| Compound | Space group | System | Method | Remark | Mean outward relaxation of the nearest neighbours around the defect [Å] | Largest atomic shift in the host crystal [Å] |
|---|---|---|---|---|---|---|
| Al4Fe8U | C2/m, no. 12 | neutral U-on-Fe antisite defect (site 1 of 2), supercell of 26 atoms | DFT (PBEsol) | doubtful | 0.083 | 0.269 |
| C4HfTa3 | Cmmm, no. 65 | neutral Ta-on-Hf antisite defect, supercell of 32 atoms | DFT (r2SCAN) | - | -0.027 | 0.030 |
| Cd5HgS3Se3 | Cm, no. 8 | neutral Se vacancy (site 3 of 3), supercell of 36 atoms | hybrid DFT (HSE06) | - | -0.347 | 0.677 |
| LiRh4GaO8 | F-43m | neutral Ga-on-Rh antisite, 56-atom cell | DFT (r2SCAN) | - | -0.048 | 0.065 |
| As2In5Sb3 | C2/m, no. 12 | neutral In vacancy (next to 3 As and 3 Sb), supercell of 30 atoms | DFT (r2SCAN) | - | -0.548 | 3.031 |
| Ba4GeI2Te | P2/m, no. 10 | neutral Ge-on-Te antisite defect, supercell of 32 atoms | DFT (r2SCAN) | - | -0.162 | 0.216 |
| MgNiSi | P4/nmm | neutral Ni-on-Mg antisite, 48-atom cell | DFT (r2SCAN) | - | -0.096 | 0.270 |
| GeSi4Sn3 | Amm2, no. 38 | neutral Ge vacancy, supercell of 32 atoms | DFT (PBEsol) | - | -0.163 | 0.485 |
| HfPt6Ag | P4/mmm | neutral Pt-on-Ag antisite, 32-atom cell | DFT (r2SCAN) | - | -0.024 | 0.053 |
| In5Ga3As8 | P3m1 | neutral As-on-Ga antisite, 32-atom cell | DFT (r2SCAN) | - | 0.102 | 0.259 |
| AlBaPdZn | R3m, no. 160 | neutral Pd-on-Al antisite defect, supercell of 32 atoms | DFT (r2SCAN) | - | 0.029 | 0.218 |
| GaRu | P4/mmm, no. 123 | neutral Ru-on-Ga antisite defect, biaxially strained by -1.5% in the (001) plane, cell of 32 atoms | DFT (PBEsol) | - | 0.013 | 0.026 |
| AlGa3Sr2 | P-6m2, no. 187 | neutral Sr vacancy, supercell of 24 atoms | DFT (r2SCAN) | - | -0.009 | 0.068 |
| Bi4Ca2MgZn | I-4m2, no. 119 | neutral Ca vacancy, supercell of 32 atoms | DFT (r2SCAN) | - | -0.039 | 0.140 |
| Co3GaGe2 | P6/mmm, no. 191 | neutral Ge vacancy, supercell of 36 atoms | DFT (r2SCAN) | - | -0.082 | 0.091 |
| Ca4Pd3Rh | P4/mmm, no. 123 | neutral Pd vacancy (site 2 of 3), supercell of 32 atoms | DFT (r2SCAN) | - | -0.008 | 0.029 |